Calculated properties

Crystal, Symmetry, System, Method, Remark, Result
ZrF4, P21/c, Nb on Zr's site, r2SCAN with HSE06 band edges, -, classical NMP hole-capture barrier (initial charge state 0) 3.11 eV
wolframite-type magnesium molybdate, -, Co_Mg defect, r2SCAN with HSE06 band edges, further charges may be stable, classical activation energy for non-radiative electron capture by a centre of charge +1 0.62 eV
Sr5Ti2N6, "C2/c, #15", Nb_Ti defect, r2SCAN with HSE06 band edges, further charges may be stable, classical NMP hole-capture barrier (initial charge state 0) 1.11 eV
Bi25GaO39, "P1, #1", Bi_Ga defect, r2SCAN with HSE06 band edges, further charges may be stable, classical activation energy for non-radiative electron capture by a centre of charge +1 0.37 eV
potassium tellurate(IV), "P-3, #147", Nb_Te defect, r2SCAN with HSE06 band edges, -, classical NMP hole-capture barrier (initial charge state 0) 0.10 eV
tetragonal strontium titanium trioxide, -, Ni_Ti defect, r2SCAN with HSE06 band edges, "further charges may be stable; By its imaginary polar vibration the perfect crystal would distort at 0 K, and these numbers are for the undistorted form", classical activation energy for non-radiative electron capture by a centre of charge 0 0.21 eV
Ba2InGaO5, Imma, Co on Ga's site, r2SCAN with HSE06 band edges, -, classical activation energy for non-radiative electron capture by a centre of charge +1 0.44 eV
monoclinic perovskite bismuth scandium oxide, -, "Bi_Sc defect, 4c lattice site at (0.25, 0.25, 0) in reduced coordinates", r2SCAN with HSE06 band edges, further charges may be stable, "classical NMP hole-capture barrier (initial charge state +1) 0.23 eV; free-to-bound emission peak (radiative hole capture, initial q = +1) 1.02 eV"
β-tellurium(VI) oxide, -, Cu_i defect, r2SCAN with HSE06 band edges, further charges may be stable, classical activation energy for non-radiative electron capture by a centre of charge +3 0.19 eV; photoluminescence peak energy for radiative recombination of a conduction-band electron with the defect in charge state +3 0.78 eV
h-boron nitride, "P6_3/mmc, #194", N_B defect, r2SCAN+rVV10 with HSE06 band edges, "further charges may be stable; The perfect crystal gains by a distortion that a defect or a carrier set off in another calculation, so it is probably unstable at 0 K, and these numbers are for the undistorted form", classical activation energy for non-radiative electron capture by a centre of charge +1 1.02 eV
phenacite-type trigermanium tetranitride, -, "S_N defect, Wyck. 6h, x/a = 0.33, y/b = 0.3, z/c = 0.25", r2SCAN with HSE06 band edges, further charges may be stable, "classical NMP hole-capture barrier (initial charge state 0) 0.48 eV; free-to-bound emission peak (radiative hole capture, initial q = 0) 1.82 eV"
tungstyl chloride, "Pmc2_1, #26", Nb_W defect, r2SCAN+rVV10 with HSE06 band edges, -, classical activation energy for non-radiative electron capture by a centre of charge 0 0.10 eV
ordered Ba0.75Sr0.25TiO3, "I4mm, #107", "V_O defect, 8c lattice site at (0.25, 0.25, 0.48) in reduced coordinates", DD-RSH-CAM, "further charges may be stable; By its imaginary polar vibration the perfect crystal would distort at 0 K, and these numbers are for the undistorted form", classical NMP hole-capture barrier (initial charge state +1) 1.99 eV
V2Te2O9, "P2_1/c, #14", "Si_V defect, 4e site (0.29, 0.54, 0.26)", r2SCAN with HSE06 band edges, -, classical activation energy for non-radiative electron capture by a centre of charge 0 0.17 eV
Ba2BiTaO6, "C2/m, #12", "F_O defect, 8j site at (0.03, 0.27, 0.31)", r2SCAN with HSE06 band edges, "The perfect crystal gains by a distortion that a defect or a carrier set off in another calculation, so it is probably unstable at 0 K, and these numbers are for the undistorted form", classical NMP hole-capture barrier (initial charge state 0) 0.34 eV
barium metaniobate, "Pbam, #55", O_i defect, r2SCAN with HSE06 band edges, -, classical activation energy for non-radiative electron capture by a centre of charge -1 0.14 eV